r2SCAN+rVV10 predicts that the band of the Ga-N stretch of N bonded to two C and Ga (mixed with the antisymmetric Ga-N stretch of N bonded to three Ga and Si; one mode per cell) at the reacting site after the step SiMe3(NMe2) → SiMe3* + NMe2* on uncovered GaN(10$\bar{1}$0) (1.0 nm² cell) (remark: the product may have lower forms) has a mean length of the stretching bonds of 1.871 Å, a Cartesian force constant between the bond's two atoms (along the bond) of 14.3 eV/Å² and a share of the named motion in the band of 37 %. LAK ΔSCF on r2SCAN geometries gives a Zn atom (neighbours O at 1.82, 1.90 and 1.93 Å; nearest metal In at 3.02 Å; 2.03 Å from the defect) at an O vacancy (charge +2; the missing O was bonded to 1 In and 2 Zn; nearest metals Zn at 2.0 Å, In at 2.1 Å, Zn at 2.4 Å, Zn at 3.4 Å and Zn at 3.4 Å) in amorphous In-Zn oxide (In:Zn = 1:1) (remark: not checked against measurements; a learned potential made the glass; includes a lasting rearrangement of the glass; without the cell's charged background, about 0.2 eV higher per unit of positive charge) a core-level Zn 2p binding-energy shift (relative to its element's mean in the defect-free film) of 0.88 eV. PBEsol predicts that the band of the umbrella of CH3 bonded to N (2 modes per cell) at the reacting site before the step NMe2* + H* → HNMe2 (earlier: HNMe2 dissociates at a bond to H) on bare Mo(110) surface (1.1 nm² cell) (remark: such values missed their lab check in r2SCAN+rVV10) has a harmonic wavenumber (intensity-weighted mean) of 1381 cm-1. LAK on r2SCAN geometries predicts that ZnTe (F-43m) with P on 1.56% of the Te sites (2.8×10²⁰ cm⁻³) (periodic array of neutral dopants, at the undoped r2SCAN+rVV10 lattice, no spin-orbit coupling) (remark: not checked against measurements) has a Fermi level below the valence band edge (undoped host with as many holes in rigid bands) of 0.102 eV and a density of states at the Fermi level (undoped host with as many holes in rigid bands) of 4.2e+21 per eV per cm³. ωB97M-V/SMD//B3LYP-D4 with no outer waters predicts that [Ru(H$_2$O)$_6$]²⁺ + C$_{10}$H$_{12}$N$_2$O$_8$⁴⁻ ⇌ [Ru(C$_{10}$H$_{12}$N$_2$O$_8$)(H$_2$O)]²⁻ + 5 H$_2$O (aq) (ligand, in any protonation state: ethylenediaminetetraacetate) (remark: this method missed its lab check; the method's mean absolute error on like measurements is 9.3 log units) has a log10 of the binding constant at 25 °C of 53.6 and a standard Gibbs energy of reaction at 25 °C of -305.8 kJ/mol. HSE06 on r2SCAN geometries gives 4H-SiC (P63mc) with a substitutional Ti concentration of 3.0×10²¹/cm³ (6.25% of C lattice sites) (periodic array of neutral dopants, site beside 4 Si (quasi-cubic), at the undoped r2SCAN lattice, site symmetry m, no spin-orbit coupling) (remark: not checked against measurements; the structure may be peculiar to so small a cell) a number of free carriers per dopant in the host's bands of 0.00 and a calculated gap between the doped cell's filled and empty bands (at the sampled k-points) of 0.619 eV. rev-vdW-DF2 gives Ni(iPr-amd)2 adsorbed on Ni/Si-terminated NiSi(111) precovered with 3.9 Cl per nm² (1.54 nm² cell, iPr-amd: N,N'-diisopropylacetamidinate) (remark: this method missed its lab check on clean surfaces; the surface itself rearranges; the layer rearranges into a higher form than its reference, and a lower one may exist; an adsorbed state may be short-lived; the search may have missed a lower arrangement of the layer; it binds differently on the clean surface) a change in adsorption energy from the clean surface (positive if weaker) of 1.28 eV. r²SCAN predicts that magnesium on the silicon site complexed with an interstitial fluorine atom in 4H-SiC (4H polytype, charge -1, C1 but nearly Cs symmetry, local vibrational mode: the 5th highest of 6 found about its light atoms, mostly of atoms other than the defect's F and Mg, in a phonon gap) (remark: its lab check passed, but had no case like this; the structure changed as it relaxed; further local modes may be missing) has a harmonic wavenumber of 704 cm-1, a harmonic wavenumber (²⁶Mg in place of ²⁴Mg at the defect's Mg) of 701 cm-1 and a harmonic wavenumber (¹³C in place of ¹²C at a C 2.03 Å from the defect's Mg) of 697 cm-1.